DFT results

DFT-r2SCAN gives a Zn atom (bonded to 4 O at 1.92 to 2.00 Å) in amorphous Ga-Zn oxide (Ga:Zn = 5:1) (defect-free, quenched sample 5) (remark: such values missed their lab check; a learned potential made the glass; the sign means little, as η is near 1) a ⁶⁷Zn quadrupole coupling constant (C_Q) of -13.0 MHz and a quadrupolar asymmetry parameter ηQ of 0.97.

r²SCAN with HSE06 band edges gives Fe on Ti's site in rhombohedral BaTiO3 in R3m (remark: this method missed its lab check on levels) a ZPL position for electron capture by a center of charge +1 of 2.57 eV, a relaxation energy for electron capture in charge state +1 of 1.10 eV, a mean phonon energy of the q → q − 1 electron-capture transition with q = +1 of 67 meV, a HR factor S, lower limit (e⁻ capture, charge state +1) of 16.6, a classical barrier height Eb for radiationless electron capture at defect charge +1 of 0.49 eV and a PL band width W(300 K) for electron capture by the +1 state of 0.69 eV.

DFT-PBEsol gives t-phase Hf0.5Zr0.5O2 (space group P42/nmc) with 3.12 cation% Mg and 6.25 cation% Ta (stress-free, one quasi-random Zr15Hf14Ta2MgO64 cell) (remark: not checked against measurements; the tetragonal cell is distorted, and is tetragonal only on average) a short lattice constant of the pseudocubic cell of 5.062 Å, an intermediate pseudocubic lattice parameter of 5.063 Å and a longest pseudocubic lattice constant of 5.175 Å.

r²SCAN on PBEsol geometries predicts that a random distribution of Ag on the W sublattice of W in Im-3m (12.0 per 100 lattice sites) has an approx. W share of PDOS(EF) of 93 % and an approx. Ag share of PDOS(EF) of 7 %.

PBE0-D3(BJ) on r²SCAN+rVV10 geometries gives the reaction S-S + H2 → S-H + H-S of one molecule with one S-S bond in GeS2 in the amorphous state (mean over 2 typical bonds) (remark: the same calculation in r2SCAN+rVV10 missed its lab check on reaction energies; a learned potential made the glass; many such bonds gave no path; at some sites it includes a lasting rearrangement of the glass) a product-state energy with the free molecule plus empty glass as the zero of energy (negative = more stable) of -0.95 eV.

transition-state theory on ωB97M-V//r²SCAN+rVV10 gives the ligand transfer F* + Hacac → acac* + HF, which hands acac to a top Ga atom (originally bonded to 3 N and 3 F) on F-covered GaN(0001) having three F atoms for each four uppermost Ga (1.40 nm² cell) (remark: r2SCAN+rVV10 missed its lab check on barriers; a higher saddle may lie on the way; other bonds change too; the barrier may be largely the molecule's release from another site; the polar slab has an unscreened field; the products lie above the transition state) a lg(k/s⁻¹) at 150 °C, reactant already adsorbed of 8.3, a lg(k/s⁻¹) at 250 °C, reactant already adsorbed of 9.1 and a lg(k/s⁻¹) at 350 °C, reactant already adsorbed of 9.7.

HSE06-D3(BJ) on r²SCAN+rVV10 geometries gives a bilayer of BiTeCl (Te-Bi-Cl from the bottom) on BiTeCl (Cl-Bi-Te from the bottom) in AcB AcB stacking (sites lettered from the bottom, anions in capitals) (remark: not checked against measurements; sensitive to the layer spacing, which this method didn't relax) an energy relative to the AcB CbA stacking of -30.22 meV per unit cell.

ωB97M-V/SMD//B3LYP-D4 gives the second intermediate in the aqueous cleavage of the Si-H bond of SiH(NH2)2-H (a cluster model of hydrogen-rich nitride or polysilazane) by HF2⁻ (3 further explicit waters, etchant at 1 mol/L, associative path; at this point: adduct) a Wiberg bond index of the Si–H bond to the leaving group of 0.79, an IAO charge on the central Si atom of 1.32 e and an IAO charge on the leaving H of -0.30 e.

DD-PBE0 on HSE06 geometries gives the (W_Hf–V_O) defect complex in monoclinic HfO2 (charge -2, spin 1, on the O site with 3 Hf at a mean 2.08 Å, about C1 symmetry, nucleus: O with 3 Hf at 2.08 to 2.22 Å and 1 W at 2.18 Å, 2.18 Å from the atom with the most spin) (remark: the ground state is unsure) a ¹⁷O isotropic hyperfine coupling constant of -0.08 MHz, an electron–nuclear dipolar coupling constant T for ¹⁷O (A∥ = A_iso + 2T) of -3.17 MHz, a nuclear quadrupole coupling constant of ¹⁷O of -1.91 MHz and a ∫(ρ↑ − ρ↓) dV over the atom's Voronoi cell of 0.074 electrons.

LAK on r²SCAN geometries gives an O atom (bonded to 2 In and 2 Zn; 3.70 Å from the defect) at an O vacancy holding one H (charge -1; as H on metal; the missing O was bonded to 1 In, 1 Ga and 2 Zn; nearest metals Zn at 1.5 Å, Ga at 1.7 Å, Zn at 2.0 Å, In at 2.6 Å and Ga at 3.5 Å) in amorphous multicomponent oxide with In, Ga and Zn cations in a mole ratio of 1:3:6 (remark: such values missed their lab check; a learned potential made the glass; metals trap two of the electrons, and in HSE06 such forms are almost never as stable as charge +1) an oxygen-17 quadrupolar coupling C_Q of -2.13 MHz.

ωB97M-V//ωB97X-D3(BJ) predicts that the gas-phase DEA channel WOCl4(py) + e⁻ → WOCl4⁻ + py (py: pyridine) (remark: not checked against measurements) has a minimum energy thermochemically required for the reaction at 0 K of -2.80 eV.

RPBE//rev-vdW-DF2 gives AlCl3 adsorbed on the Al-terminated Al3Ta(110) surface precovered with 17.2 Al atoms/nm² (1.4 nm² cell) (remark: the same calculation in rev-vdW-DF2 missed its lab check on clean surfaces) a ΔE_ads (negative for stable adsorption) of -0.44 eV and an adsorption energy difference from the bare surface (positive if weaker) of 1.01 eV.